Computed values

1. tetragonal ordered CsNa₀.₅Li₀.₅Te [P4̄m2]: DFT (PBEsol) (remark: without LO-TO splitting) highest Γ-point phonon frequency 260 1/cm
2. cubic Ba₂IrNiO₆ [Fm3̄m], biaxially strained by +1% in the (001) plane: PET-OMat-S (machine-learned potential) (remark: without LO-TO splitting) highest Γ-point phonon frequency 690 1/cm
3. rhombohedral ordered FeAl₀.₅Ga₁.₅O₄ [R3̄m]: DFT (PBEsol) (remark: not the ground state; without LO-TO splitting) highest Γ-point phonon frequency 671 1/cm
4. orthorhombic ordered Mg₀.₇₅Hg₀.₂₅S₀.₇₅Te₀.₂₅ [Pmm2]: SevenNet-0 (machine-learned potential) (remark: without LO-TO splitting) highest Γ-point phonon frequency 326 1/cm
5. rhombohedral LuH₂Cl [R3̄m], at the lattice parameters of LuH₂Br: optPBE-vdW (remark: without LO-TO splitting) highest Γ-point phonon frequency 1264 1/cm
6. monoclinic LuAlNb₂O₈ [Cm]: MACE-MPA-0 (machine-learned potential) (remark: without LO-TO splitting) highest Γ-point phonon frequency 871 1/cm
7. In3AlAs4 [P3m1], +0.75% biaxial strain in the (0001) plane: PET-OMAD-S (machine-learned potential) (remark: without LO-TO splitting) highest Γ-point phonon frequency 337 1/cm
8. hexagonal YNiRh [P6̄m2]: HISS (remark: without LO-TO splitting) highest Γ-point phonon frequency 300 1/cm